First-principles data

the reaction SiH2OH* → SiH2* + OH* on Si-terminated hexagonal MoSi2(10-11) was studied in rev-vdW-DF2, where its TS O···Si distance (bond cleavage) equals 2.37 Å, its absolute value of the transition-state imaginary frequency, frozen slab equals 137 1/cm, its net Bader charge of the adsorbate at the transition state equals -0.60 e and its ZPE(TS) − ZPE(reactant state) equals -0.01 eV.